First-principles data

* half-Heusler PtTiGe, Be dopant on a Pt site, substitution level 1/8: r2SCAN net spin moment of the cell 2 μB, largest spin moment on one atom 0.327 μB
* Al₃CoLa₃Si₂ [#189], (10-10)-oriented surface, 6.1 Å thick film: r2SCAN mean distance to the nearest neighbour 2.697 Å, distance between the film's outermost nuclei 5.033 Å, shortest distance between two atoms 2.573 Å
* SnInSb₂ [#166]: r2SCAN+SOC density of states within about 0.4 eV of the Fermi level 0.480 states/eV per atom
* cobalt pyrophosphate (Co₂P₂O₇) [#14], neutral O vacancy (site 1 of 4), simulation box of 44 atoms: M05-2X (remark: not the ground state) calculated widest gap near the Fermi level 9.304 eV, calculated gap between filled and empty levels 9.304 eV, net spin moment of the cell 24 μB, largest spin moment on one atom 2.826 μB